formula  space group  case  theory  remark  emission FWHM at 0 K for electron capture in charge state +3 [eV]
wurtzite ZnO  P63mc  Ir on Zn's site, net spin 0 μB at charge +3 and 1 μB at charge +2  DD-r²SCAN  such values missed their lab check  0.48